First-principles data

* PtRhTi [#194]: hybrid DFT (HSE06) volume 15 Å³ per atom